Computed values

compound	space group	case	method	remark	hole conductivity effective mass (directional harmonic mean) [mₑ]
Hf2TiO6	P-3m1	on the lattice of Hf2ZrO6	PBEsol	-	0.700
In2AlPAs2	Cm	at 4 GPa	PBE	-	0.141
CaZn3S3Se	P3m1, #156	-	PBEsol	-	0.466
h-boron nitride	-	+1.5% [0001] uniaxial strain, lateral dimensions fixed	non-SCC DFTB+LJ (tight binding)	doubtful	0.956